Q: What does PBEsol+D3(BJ) give for BaMgO2 (space group P4/nmm) (at 12 GPa)?
A: The computed minimum direct band gap is 2.942 eV.